Calculated properties

| Crystal | Case | Method | Remark | Total energy referenced to the bulk rutile structure (space group P42/mnm) [meV per cation] | Relative energy of the corresponding bulk phase (bulk rutile, P42/mnm, taken as zero) [meV per cation] |
|---|---|---|---|---|---|
| unsupported (112) thin film of I41/amd anatase TiO2 with a thickness of 4 metal-atom layers | bare surfaces | PBEsol on r2SCAN+rVV10 geometries | not checked against measurements; these methods wrongly put other TiO2 phases below rutile | 330.5 | -63.4 |